{"compound": "In₉KNi₂(101̄1) surface", "space_group": "No. 191", "system": "ISPIN = 1", "method": "r²SCAN", "surface energy [J m⁻²]": 0.6}
{"compound": "Cs3InSbAs", "space_group": "Ima2", "system": "(010) surface", "method": "r²SCAN+rVV10", "surface energy [J m⁻²]": 0.2}
{"compound": "NaGa3N3H", "space_group": "Cmc21", "system": "(010) surface", "method": "r²SCAN", "surface energy [J m⁻²]": 0.3}
{"compound": "sulvanite-type Cu₃Te₄V(3 1 1) surface", "space_group": "No. 215", "method": "r²SCAN+rVV10", "remark": "may be polar", "surface energy [J m⁻²]": 0.7}
{"compound": "O₆Pt₂Ti(4 0 1) surface", "space_group": "No. 12", "method": "r²SCAN+U", "surface energy [J m⁻²]": 1.4}
{"compound": "AsPPt(2 0 1) surface", "space_group": "No. 198", "method": "r²SCAN", "remark": "may be polar", "surface energy [J m⁻²]": 1.7}
{"compound": "AsLiNiO₄(1 0 1̄) surface", "space_group": "No. 13", "method": "r²SCAN+U", "surface energy [J m⁻²]": 0.6}
{"compound": "Al₂C₂Sc(011̄2) surface", "space_group": "No. 164", "method": "r²SCAN+D4", "surface energy [J m⁻²]": 1.3}
{"compound": "Ir₃La₂Ni(101̄1) surface", "space_group": "No. 166", "system": "ISPIN = 1", "method": "r²SCAN", "surface energy [J m⁻²]": 1.6}
{"compound": "O₃W(1 0 2) surface", "space_group": "No. 14", "method": "r²SCAN+U", "surface energy [J m⁻²]": 0.6}
{"compound": "ordered Rb₂Te₁.₅S₁.₅(0 1 1̄) surface", "space_group": "No. 1", "method": "r²SCAN+rVV10", "surface energy [J m⁻²]": 0.3}
{"compound": "KBaYWO6", "space_group": "F-43m", "system": "(110) surface", "method": "r²SCAN", "surface energy [J m⁻²]": 1.3}
{"compound": "BCdLiS₃(0 0 1) surface", "space_group": "No. 9", "method": "r²SCAN+rVV10", "surface energy [J m⁻²]": 0.4}
{"compound": "AgCl₆CsGe₂(1 1 1) surface", "space_group": "No. 205", "method": "r²SCAN", "surface energy [J m⁻²]": 0.1}
{"compound": "Mg₈Pd₉Sn₈(3 3 1) surface", "space_group": "No. 216", "method": "r²SCAN", "surface energy [J m⁻²]": 1.0}
{"compound": "LaRuSn₃(1 1 0) surface", "space_group": "No. 223", "method": "r²SCAN", "surface energy [J m⁻²]": 1.0}